Calculated properties

C2H4 adsorbed on amorphous SiO2 with 4.1 Si-CH3 per nm², coverage 0.69 per nm², reacted: C3H7 (with CH3 from the surface, on Si) | HSE06-D3//r²SCAN+rVV10 (remark: not checked against measurements; one small patch, and a learned potential made the glass; other products may be lower) | reactive adsorption energy E_ads vs. gas-phase adsorbate (more negative = stronger binding) -1.32 eV
EtSH adsorbed on Si(100)-(2×1), with one OH and one H on each dimer, and every OH on the same side of the row, coverage 0.85 per nm², intact | RPBE-D3//r²SCAN+rVV10 (remark: not checked against measurements) | adsorption energy (negative if bound) -0.52 eV
surface step Ta(CH3)3Cl2* + H* ⟶ Ta(CH3)2Cl2* + CH4* on TaSi2(10-12) terminated by Si | rev-vdW-DF2 | d_TS(Ta-C), breaking bond 2.49 Å | TS C···H distance (bond formation) 1.61 Å | ν_imag of the transition state (magnitude, slab frozen) 854 cm⁻¹ | transition-state net Bader charge of the adsorbate -0.96 e | ZPE correction to E_a,fwd -0.03 eV
orthorhombic Ni2Si (space group Pnma, No. 62), W at the Ni position (W_Ni), Ni (4c), 1NN: Si, 2.32 Å | r²SCAN (remark: not checked against measurements) | relative formation energy of W (most stable site = 0) under extreme Ni-rich conditions, at which a native defect forms at no energy cost 0.29 eV | relative formation energy of W (most stable site = 0) under extreme Si-rich conditions, at which a native defect forms at no energy cost 0.00 eV | E_f − E_f,min for W sites at mid-range chemical potentials 0.00 eV
monoclinic HfO2, Hf vacancy next to W at the Hf position (V_Hf–W_Hf), minimum-energy configuration at every charge state | r²SCAN (remark: the supercell may bias an open shell's anisotropy; not checked against measurements) | minimum principal component of the elastic dipole tensor, charge state -3, Fermi level at the valence band maximum (positive for expansion) -3.0 eV | elastic dipole P_mid (intermediate eigenvalue, positive for outward expansion of the crystal), charge -3, E_F = VBM -1.5 eV | maximum principal elastic dipole, charge -3, E_F − E_VBM = 0 (positive for expansion) 12.5 eV
R-stacked bilayer BN switching from Ab Bc to Ab Ca stacking by interlayer sliding, out-of-plane pressure of 0.5 GPa, stacking labeled bottom to top, anions in uppercase | LDA (remark: not checked against measurements) | shear domain-wall energy per unit length in the FK model 0.807 eV/nm | energy per unit length of a tensile strain soliton (FK model) 1.306 eV/nm | tensile soliton width (Frenkel-Kontorova model) 9.75 nm
cubic Mo3Al (space group Pm-3n, No. 223) | PBEsol + non-self-consistent spin-orbit coupling on rescaled r²SCAN geometries (remark: not checked against measurements) | ballistic conductance per cross-sectional area of the bulk crystal for [1-21] transport at 300 K 0.503 ×10¹⁵ S/m²
loss of OH from Zr(OH)4 to give Zr(OH)3 in the gas phase | ωB97M-V//ωB97X-D3(BJ) (remark: not checked against measurements) | energy required to break the bond at T = 0 K 5.39 eV
alpha-Al2O3, interstitial N (N_i), charge +1, spin 1, about C1 symmetry, nucleus: N with 1 O at 1.26 Å and 2 Al at 1.90 to 2.15 Å, part of the defect and with the most spin | PBEsol on HSE06 geometries (remark: a lower, rearranged state exists; the ground state is unsure) | isotropic hyperfine parameter A_iso of ¹⁴N 13.4 MHz | ¹⁴N anisotropic hyperfine constant b (A∥ = a + 2b) -15.8 MHz | quadrupolar coupling constant C_Q for nitrogen-14 2.60 MHz | Voronoi spin population of the atom 1.050 electrons
gaseous HfCl4(C2H4)⁺, doublet, in loosely held pieces, cation of: tetrachloro(ethylene)hafnium | ωB97X-D3(BJ) (remark: DFT may falsely share the charge between the ion's pieces) | zero point energy (ZPE) 1.562 eV
InP, interstitial Ni (Ni_i), growth conditions chosen to minimise the dopant's formation energy, Ni chemical potential -0.51 eV referenced to the element | r²SCAN+rVV10 with HSE06 band edges (remark: a lower state may be missing; not checked against measurements) | energy of formation for net charge +2 with the electron chemical potential at the VBM 1.30 eV | energy of formation for net charge +1 with the electron chemical potential at the VBM 1.23 eV | energy of formation for net charge 0 with the electron chemical potential at the VBM 1.89 eV | energy of defect formation with the Fermi level at the gap centre 1.89 eV
reaction Rh(acac)3(g) + 9 Zn(C2H5)2(g) → Rh(s) + 9 Zn(g) + 45/2 C2H4(g) + 6 CO(g) + 21/2 H2(g), acac: acetylacetonate | optB88-vdW//rev-vdW-DF2 (remark: this method missed its lab check, putting depositions too far uphill) | electronic reaction energy ΔE_r 27.88 eV | reaction free energy at 200 °C with each gas at 1 bar -0.08 eV | reaction free energy at 300 °C with each gas at 1 bar -5.14 eV | reaction free energy at 400 °C with each gas at 1 bar -10.17 eV